Simulation summary

- dissociation of adsorbed SiH3N(CH3)2 into adsorbed N(CH3)2 and SiH3 on the Si-terminated (112) surface of tetragonal MoSi2 carrying 19.4 Mo atoms per nm², slab area 1.24 × 10⁻¹⁴ cm² per cell: optB88-vdW//rev-vdW-DF2 (remark: the same calculation in rev-vdW-DF2 missed its lab check on clean surfaces' barriers; the surface itself rearranges; the layer rearranges into a lower form than its reference; an adsorbed state may be short-lived; it may split as it lands; the barrier may be too high, as the path starts above the reactants' lowest state; the layer rearranges into a higher form than its reference, and a lower one may exist) activation energy from the adsorbed reactant 1.45 eV
- gas-phase dissociative ionization e⁻ + BMe2(OtBu) → BMe(OtBu) + CH3⁺ + 2 e⁻: CCSD(T)//ωB97X-D3(BJ) (remark: not checked against measurements) thermodynamic energy threshold E_thr at 0 K 14.03 eV